First-principles data

Calculations on orthorhombic Au1 B1 Ni3 Pt6 in #63 with r2SCAN meta-GGA yield a formation energy per atom of -0.04 eV/atom.
Calculations on Al5Sb3Te3 in I212121 with r2SCAN+rVV10 yield a formation energy per atom of -0.36 eV/atom.
With r2SCAN meta-GGA, we obtain for hexagonal B70 Ca1 Mg34 in #175 a formation energy per atom of -0.18 eV/atom.
With r2SCAN meta-GGA, we obtain for NaSrTaSiO6 in F-43m a formation energy per atom of -2.99 eV/atom.